| Crystal | System | Theory | Remark | Result |
|---|---|---|---|---|
| surface reaction C5H5* + O* → cyclo[CCHCHCHCH]* + OH* over Ru(10-11) | - | harmonic transition-state theory on r²SCAN+rVV10//rev-vdW-DF2 | the same calculation in rev-vdW-DF2 missed its lab check on barriers | log10(kf/s⁻¹) at 200 °C, per site at unit coverages -2.4; log10(kf/s⁻¹) at 300 °C, per site at unit coverages 0.4; log10(kf/s⁻¹) at 400 °C, per site at unit coverages 2.3; base-10 logarithm of the per-site reverse rate constant in s⁻¹ at 300 °C and unit coverages 5.0 |
| surface reaction MoI_ad → Mo_ad + I_ad on O/Mo(110) (O precoverage 8.0 atoms nm⁻²) | 1.12 nm² cell | harmonic transition-state theory on optB88-vdW//rev-vdW-DF2 | the same calculation in rev-vdW-DF2 missed its lab check on clean surfaces' barriers; the layer rearranges into a higher form than its reference, and a lower one may exist; the barrier may be too high, as the path starts above the reactants' lowest state | base-10 logarithm of the forward reaction rate constant in s⁻¹ at 200 °C 2.1; base-10 logarithm of the forward reaction rate constant in s⁻¹ at 300 °C 3.9; base-10 logarithm of the forward reaction rate constant in s⁻¹ at 400 °C 5.2; base-10 logarithm of the per-site reverse rate constant in s⁻¹ at 300 °C and unit coverages 7.2 |